compound & space group & case & functional & remark & volume [Å³/atom] \\
\hline
Cr$_2$MoSe$_4$Te$_2$ & No. 156 & at 4.5 GPa & rVV10 & not the ground state; doubtful & 20.6 \\